{"compound": "amorphous Ta3N5", "system": "reaction Ta-N + CH3OH → Ta-OCH3 + H-N of one molecule with one Ta-N bond, at one 2.2 Å bond picked as typical, with the attacked Ta bonded to 6 N, and the leaving N to 4 Ta at angles of 97°, 112° and 122° to the bond, in the product", "method": "r²SCAN+rVV10", "remark": "a learned potential made the glass; other bonds change too; the molecule splits at another bond first", "partial charge of the attacked tantalum from Bader analysis [e]": 2.65, "Bader effective charge of the departing N atom [e]": -1.46, "Bader charge q of the O from the incoming molecule [e]": -1.18, "atoms-in-molecules (AIM) net charge of the transferred hydrogen [e]": 0.44}